Calculated properties

r²SCAN+D4 run on As2O3 [P21212] finished: magnetization M = 0.00 μB per atom
DFT (PBE) run on KCuMnS2 [No. 119] finished: magnetization M = 0.00 μB per atom
DFT (PBE) run on Mn2Fe8Co7B2 [No. 65] finished: magnetization M = 1.96 μB per atom
HSEsol run on K2NaAlP2 [No. 72] finished: magnetization M = 0.00 μB per atom
r2SCAN meta-GGA run on Cs2Sr8S9 [No. 166] finished: magnetization M = 0.00 μB per atom
DFT (PBE) run on TmAu3In2 [No. 164] (remark: 4f moments left out) finished: magnetization M = 0.00 μB per atom
r²SCAN+rVV10 run on magnesium iodide (MgI2) [No. 205] finished: magnetization M = 0.00 μB per atom
r²SCAN+rVV10 run on cesium chromium trichloride (CsCrCl3) [No. 60] finished: magnetization M = 0.00 μB per atom
PBE+U run on Rb2MnO3 [No. 15] finished: magnetization M = 0.00 μB per atom
r²SCAN+rVV10 run on Cs2Sn3Se7 [C2] finished: magnetization M = 0.00 μB per atom
r²SCAN+rVV10 run on barium hexafluorophosphate (Ba(PF6)2) [No. 113] finished: magnetization M = 0.00 μB per atom
r2SCAN meta-GGA run on LaFeSnH [No. 129] finished: magnetization M = 0.00 μB per atom
DFT (PBE) run on GdMg4 [No. 166] finished: magnetization M = 0.00 μB per atom
r²SCAN+rVV10 run on Tl2Mg3Se4 [No. 72] finished: magnetization M = 0.00 μB per atom
r²SCAN+rVV10 run on NaV3Se4 [No. 12] finished: magnetization M = 0.00 μB per atom
r2SCAN meta-GGA run on YbHBr [P4/nmm] finished: magnetization M = 0.00 μB per atom